Computed values

We ran DFT (r2SCAN) on an O atom (bonded to 2 In, 1 Ga and 1 Zn; 3.09 Å from the defect) at an O vacancy holding one H (charge -1; as H on metal; the missing O was bonded to 1 In, 1 Ga and 1 Zn; nearest metals In at 1.8 Å, Zn at 1.9 Å, Ga at 2.1 Å, In at 2.7 Å and In at 3.5 Å) in InGaZnO4 with an amorphous structure (remark: such values missed their lab check; a learned potential made the glass; it may ionize in a larger cell; metals trap two of the electrons, and in HSE06 such forms are almost never as stable as charge +1) and found that its quadrupole coupling C_Q of ¹⁷O is -3.39 MHz and its field-gradient asymmetry η is 0.29.